First-principles data

| compound | space group | case | theory | remark | result |
|---|---|---|---|---|---|
| silicon (Si) | Fd-3m | interstitial carbon atom at the Frank partial dislocation bounding an extrinsic stacking fault, Burgers vector 1/3⟨111⟩, line along ⟨110⟩, fault plane (111), core structure: 5/7 ring, with every atom fourfold, one defect per 15.4 Å of line | DFT-r2SCAN | this method missed its lab check | binding energy to the dislocation (positive = attractive) at a Fermi level 0.16 eV above the VBM 2.61 eV; binding energy to the dislocation (positive = attractive) at a Fermi level 0.42 eV above the VBM 2.61 eV |
| clean w-ZnO(10-10) | - | reaction Zn(CH3COO)* + CH3COOH(g) → Zn(CH3COO)2* + H* (on O) at a top Zn atom (originally bonded to 3 O), surface area of 1.34 nm² per cell | HSE06-D3(BJ)//r2SCAN+rVV10 | not checked against measurements; a state may be metastable | reaction energy of ligand uptake -1.64 eV |
| Ru monomer on Cu(111) with a quarter of the first-layer atoms replaced by Mg | - | - | RPBE | not checked against measurements; functionals disagree on its spin; the added element's arrangement is assumed | Ea for hopping along the fast-diffusion direction 0.709 eV; energy barrier for the exchange mechanism with a surface atom 0.599 eV |
| InGaZnO4 (amorphous, quench rate = 270 K/ps) | - | Zn atom (bonded to 4 O; 3.25 Å from the defect) at interstitial H (charge -1; as H on metal; nearest metals Zn at 1.6 Å, In at 1.9 Å, Zn at 2.9 Å, In at 3.1 Å and Ga at 3.2 Å) | DFT-r2SCAN | such values missed their lab check; a learned potential made the glass; usually not the lowest form at this charge | ⁶⁷Zn NMR quadrupolar coupling parameter C_Q 32.7 MHz; quadrupole asymmetry parameter η 0.49 |